Simulation summary

## Sc4Se3SCl4 (Fmm2, No. 42), (001) in-plane biaxial strain of +2%
LDA results
strain-induced change in total energy: 7.885 meV per atom
average in-plane stress (σxx + σyy)/2 (tensile > 0): 2.699 GPa